Simulation summary

a-Sb₀.₅₂Se₀.₂₁Te₀.₁₄S₀.₁₃ | r2SCAN with HSE06's shift (remark: a learned potential made the glass; this method failed a lab check: Tauc gap, between like materials) | calculated Tauc gap: 0.716 eV
a-S₀.₄₃Ge₀.₂₉Sb₀.₂₈ | r2SCAN+rVV10 (remark: a learned potential made the glass) | mass per unit volume: 4.335 g cm⁻³ | Young's modulus (Y): 31.243 GPa | mean number of nearest neighbours: 2.910 | avg. bond length: 2.490 Å | ΔE_form: -0.116 eV atom⁻¹